With r2SCAN meta-GGA, we obtain for FeCr$_3$Mo$_2$ in R-3m (uniaxial [11-20] strain of -3%) a lowest zone-centre optic mode frequency (negative when imaginary) of 131.1 cm⁻¹.
Calculations on MoYN$_3$ in Ama2 with r2SCAN meta-GGA yield a formation energy from the elements of -1.09 eV atom⁻¹.